DFT results

Q: What does r2SCAN give for CaAg4Ga2 in P42/mnm?
A: The spectral width of the hyperbolic regime is 0.00 eV and the average interband ε₂ between 800 and 2500 nm is 45.

Task: estimate the r2SCAN result for Zr4Rh in I4/m.
Answer: spectral width of the hyperbolic regime 0.00 eV and average interband ε₂ between 800 and 2500 nm 48

Task: estimate the r2SCAN result for Mg5Ga2 in Ibam.
Answer: spectral width of the hyperbolic regime 0.00 eV and average interband ε₂ between 800 and 2500 nm 37

Q: What does r2SCAN give for Ga2Pt3NiSc2 in P3m1?
A: The spectral width of the hyperbolic regime is 0.00 eV and the average interband ε₂ between 800 and 2500 nm is 34.

Task: estimate the r2SCAN result for AuCu4La2Si3 in P-4m2.
Answer: spectral width of the hyperbolic regime 0.00 eV and average interband ε₂ between 800 and 2500 nm 35

Q: What does r2SCAN give for In2Mg5Sr in Immm?
A: The spectral width of the hyperbolic regime is 0.00 eV and the average interband ε₂ between 800 and 2500 nm is 28.

Task: estimate the r2SCAN result for Fe4Cr in Fmmm.
Answer: spectral width of the hyperbolic regime 0.00 eV and average interband ε₂ between 800 and 2500 nm 43

Q: What does r2SCAN give for AuRuNb2 in I4/mmm?
A: The spectral width of the hyperbolic regime is 0.00 eV and the average interband ε₂ between 800 and 2500 nm is 34.

Q: What does r2SCAN give for GaCa in Pnma?
A: The spectral width of the hyperbolic regime is 0.00 eV and the average interband ε₂ between 800 and 2500 nm is 26.

Q: What does r2SCAN give for Zn3AuPtPdZr3 in P-6?
A: The spectral width of the hyperbolic regime is 0.00 eV and the average interband ε₂ between 800 and 2500 nm is 36.

Q: What does r2SCAN give for AlGa2Pt4Sr in R-3m?
A: The spectral width of the hyperbolic regime is 0.00 eV and the average interband ε₂ between 800 and 2500 nm is 36.

Q: What does r2SCAN give for Zn3PtBa2 in Fmmm?
A: The spectral width of the hyperbolic regime is 0.00 eV and the average interband ε₂ between 800 and 2500 nm is 30.

Q: What does r2SCAN give for AuAlSn in P4/nmm?
A: The spectral width of the hyperbolic regime is 0.00 eV and the average interband ε₂ between 800 and 2500 nm is 32.

Task: estimate the r2SCAN result for CuNiBaGe2 in I-4m2.
Answer: spectral width of the hyperbolic regime 0.00 eV and average interband ε₂ between 800 and 2500 nm 20

Q: What does r2SCAN+rVV10 give for ThAc2LaP4 in P2/m?
A: The spectral width of the hyperbolic regime is 0.00 eV and the average interband ε₂ between 800 and 2500 nm is 0.59.

Task: estimate the r2SCAN result for Al4Ag6Y in P-6m2.
Answer: spectral width of the hyperbolic regime 0.00 eV and average interband ε₂ between 800 and 2500 nm 40

Q: What does r2SCAN give for ZnMg3Ca in P2_1/m?
A: The spectral width of the hyperbolic regime is 0.00 eV and the average interband ε₂ between 800 and 2500 nm is 47.

Task: estimate the r2SCAN result for Zn3IrY3 in C2/m.
Answer: spectral width of the hyperbolic regime 0.00 eV and average interband ε₂ between 800 and 2500 nm 38

Task: estimate the r2SCAN result for PtYbSi in Pnma.
Answer: spectral width of the hyperbolic regime 0.00 eV and average interband ε₂ between 800 and 2500 nm 40

Task: estimate the r2SCAN result for AlNi4Si in C2/m.
Answer: spectral width of the hyperbolic regime 0.00 eV and average interband ε₂ between 800 and 2500 nm 20

Task: estimate the r2SCAN result for AlCu3Sc4 in P4/mmm.
Answer: spectral width of the hyperbolic regime 0.00 eV and average interband ε₂ between 800 and 2500 nm 21

Task: estimate the r2SCAN result for Sn2Sc in I4_1/amd.
Answer: spectral width of the hyperbolic regime 0.00 eV and average interband ε₂ between 800 and 2500 nm 51

Q: What does r2SCAN give for Sn3Rh9Y3Ge2 in P-62m?
A: The spectral width of the hyperbolic regime is 0.00 eV and the average interband ε₂ between 800 and 2500 nm is 40.

Task: estimate the r2SCAN result for Cu6ZrSi2 in P4/mmm.
Answer: spectral width of the hyperbolic regime 0.00 eV and average interband ε₂ between 800 and 2500 nm 42